DFT results

| Compound | Symmetry | System | Functional | Remark | E<sub>form</sub> [eV per atom] | experiment |
|---|---|---|---|---|---|---|
| CuPdHf | I4mm, No. 107 | - | DFT (LDA) | doubtful: it includes the strain energy of another functional's geometry | -0.6 | - |
| Cd<sub>3</sub>ZnAs<sub>4</sub>O<sub>14</sub> | P1, No. 1 | - | DFT-r2SCAN | - | -1.5 | - |
| Ta3NbCo8Al4 | Pm-3m | - | MACE-MPA-0 (machine-learned potential) | - | -0.5 | - |
| ZnHg2S3 | P1 | - | rVV10 | - | -0.4 | - |
| ZnN<sub>6</sub> | C2, No. 5 | - | AM05 | doubtful: it includes the strain energy of another functional's geometry | 0.3 | ZnN6 (phase not stated): formation enthalpy = 52 kcal/mol, or 0.322 eV/atom (298.15 K) |
| AsP<sub>3</sub> | Cm, No. 8 | sheet, thickness 1 layer | HSE06+D3(BJ) | doubtful: it includes the strain energy of another functional's geometry | 0.2 | - |
| Al<sub>2</sub>AuAgO<sub>4</sub> | P-6m2, No. 187 | - | vdW-DF-C09 | doubtful: it includes the strain energy of another functional's geometry | -2.1 | - |
| PtPdPTe<sub>3</sub> | C2/m, No. 12 | - | r2SCAN-L | doubtful: it includes the strain energy of another functional's geometry | -0.2 | - |
| Ru3Co2Ni2 | Cm | - | BEEF-vdW | doubtful: it includes the strain energy of another functional's geometry | 0.2 | - |
| TiTa<sub>5</sub> | P-6m2, No. 187 | - | DFT-PBEsol | - | 0.2 | - |
| Ni<sub>2</sub>CoSb | P4/mmm, No. 123 | - | DFT-PBEsol | - | -0.1 | - |
| Mo<sub>6</sub>Ta | I4/mmm, No. 139 | - | DFT-PBEsol | - | -0.1 | - |
| Zr<sub>6</sub>Sc<sub>2</sub>SO | Fm-3m, No. 225 | - | SCAN | doubtful: it includes the strain energy of another functional's geometry | -1.0 | - |
| Ag<sub>4</sub>Au<sub>3</sub>Mg<sub>2</sub> | C2/m, No. 12 | - | DFT-r2SCAN | - | -0.3 | - |
| LaNaSe<sub>2</sub> | R-3m, No. 166 | - | DFT-r2SCAN | - | -2.0 | - |
| InMgSr<sub>3</sub> | Cmcm, No. 63 | - | DFT-HSE06 | doubtful: it includes the strain energy of another functional's geometry | -0.2 | - |